Computed values

* Ru(10-10) with 1.1 Cl per nm² on its terrace, etch step *RuCl + *Cl → RuCl2(g) (the Ru is an adatom, and takes Cl from the terrace), 0.92 nm² cell: r2SCAN+rVV10 (remark: not checked against measurements; r2SCAN+rVV10's magnetism here may be an artefact; the open-shell product is less sure) reaction energy (to the separated products) 6.02 eV, desorption energy of the gaseous product 5.73 eV, desorption energy of the gaseous product (from its lowest adsorbed form found) 6.07 eV
* α-cristobalite SiO2(101) surface with 4.9 single silanol groups/nm², reaction O-Ga(NMe2)2* + NH3 → O-Ga(NH2)(NMe2)* + HNMe2 (co-reactant's ligand exchange; following O-H* + Ga(NMe2)3 → O-Ga(NMe2)2* + HNMe2; the grafted Ga is bonded to one O and one OH of the surface), simulation cell of area 1.63 nm²: HSE06-D3(BJ)//r2SCAN+rVV10 with a ωB97M-V cluster correction (remark: not checked against measurements) reaction energy (from the separated reactants to the separated products) 0.56 eV, reaction energy (from the separated reactants to the adsorbed products, before desorption) -0.87 eV, desorption energy of the gaseous product 1.42 eV
* slab of Ge(111) whose top-layer atoms are each capped with one H, etch step H(g) → H (on the site's neighbour Ge), with the surface's Ge-Ge parted (the first reaction of H• near the Ge-Ge back bond of (*Ge)3GeH), in-plane cell area of 1.25 nm²: HSE06-D3(BJ)//r2SCAN+rVV10 (remark: not checked against measurements) reaction energy (from the separated reactants to the product) -0.61 eV
* the reaction CHCCHC* → CHCCH* + C* on Rh(100): rev-vdW-DF2 (remark: not checked against measurements) reaction energy (each species adsorbed separately) -0.34 eV
* reaction Hf(CH3O)(MeCp)2(CH3)* + H* → Hf(CH3O)(MeCp)2* + CH4* on Hf/N-terminated HfN(100): optB88-vdW//rev-vdW-DF2 (remark: this method puts whole depositions too far uphill) reaction energy (each species adsorbed separately) 0.16 eV
* hydroxylated monoclinic HfO2(-111), with 2.3 terminal OH and 2.3 bridging OH per nm², reaction O-H* + O-Ti(OiPr)3* → (O)2Ti(OiPr)2* + iPrOH (later ligand exchange; following O-H* + Ti(OiPr)4 → O-Ti(OiPr)3* + iPrOH; the grafted Ti is bonded to two O of the surface), 1.31 nm² cell: HSE06-D3(BJ)//r2SCAN+rVV10 (remark: not checked against measurements) reaction energy (to the separated products) 2.87 eV, reaction energy (to the separated products, at the best site found) 2.55 eV, reaction energy (to the adsorbed products, before desorption) 1.42 eV, desorption energy of the gaseous product 1.45 eV
* fragmentation of surface-bound Al(CH3CH(CH2)CH3)3Cl into Al(CH3CH(CH2)CH3)2Cl and CH3CH(CH2)CH3 adsorbates on the aluminum-terminated (100) face of NiAl: rev-vdW-DF2 (remark: this method puts whole depositions too far uphill) reaction energy (each species adsorbed separately) -1.08 eV
* HCHO(a) → HCO(a) + H(a) on RuAl(110)-Al/Ru: optB88-vdW//rev-vdW-DF2 (remark: not checked against measurements) reaction energy (each species adsorbed separately) -0.54 eV
* the reaction MoBr4* + H* → MoBr3* + HBr* on Si-terminated hexagonal MoSi2(10-11): r2SCAN+rVV10//rev-vdW-DF2 (remark: this method puts whole depositions too far uphill; the surface itself rearranges) reaction energy (each species adsorbed separately) 1.27 eV
* splitting of surface-bound Hf(CH3O)(CH3) into surface-bound Hf(CH3) and CH3O on the Si-terminated (210) face of HfSi (b shortest, a longest): RPBE//rev-vdW-DF2 (remark: this method puts whole depositions too far uphill) reaction energy (each species adsorbed separately) 0.88 eV
* amorphous TiSi2O6 network, reaction Ti-O + NH3 → Ti-NH2 + H-O of one molecule with one Ti-O bond, averaged over 3 representative bonds: r2SCAN+rVV10 (remark: this method missed its lab check on reaction energies; a learned potential made the glass; the search is unsure in glasses with a metal; at some sites the attacked bond doesn't fully break) reaction energy (from the free gas and the empty glass, negative if favourable) 0.31 eV
* the reaction Al(Me-amd)(C2H5)2* → Al(C2H5)2* + Me-amd* on Al/Cu-terminated η2-CuAl(001) (axes b < c < a), Me-amd: N,N'-dimethylacetamidinate: rev-vdW-DF2 (remark: this method puts whole depositions too far uphill) reaction energy (each species adsorbed separately) -0.26 eV
* GaSb (110) surface, otherwise clean, reaction Ga(C2H5)2* → GaC2H5* + H* + C2H4(g) (β-hydride elimination; the group's β H atom goes to a surface Ga atom that is three or more bonds from its site) at two bonded surface atoms (Ga-H and Sb-Ga(C2H5)2), surface supercell of 1.58 nm²: r2SCAN+rVV10 (remark: not checked against measurements) reaction energy (to the separated products) 1.49 eV, reaction energy (to the adsorbed products, before desorption) 0.86 eV, desorption energy of the gaseous product 0.63 eV
* MeC(NMe)2* + H2O* → MeC(NMe)(NHMe)* + OH* on Co(0001), HMe-amd: N,N'-dimethylacetamidine, Me-amd: N,N'-dimethylacetamidinate: r2SCAN+rVV10//rev-vdW-DF2 (remark: not checked against measurements) reaction energy (each species adsorbed separately) -0.46 eV
* reaction Zr(N(CH3)2)3(Cp)* + H* → Zr(N(CH3)2)3* + CpH* on Si-terminated ZrSi2(021) (axes c < a < b): optB88-vdW//rev-vdW-DF2 (remark: this method puts whole depositions too far uphill) reaction energy (each species adsorbed separately) -0.41 eV
* amorphous GeSe2 network, reaction Se-Se + H2 → Se-H + H-Se of one molecule with one Se-Se bond, at one 2.41 Å bond picked for a low transition state, with the attacked Se bonded to 1 Ge and 1 Se, and the leaving Se to 1 Se and 1 Ge at an angle of 96° to the bond: r2SCAN on r2SCAN+rVV10 geometries (remark: the same calculation in r2SCAN+rVV10 missed its lab check on reaction energies; a learned potential made the glass; other bonds change too) reaction energy (from the free gas and the empty glass, negative if favourable) 0.05 eV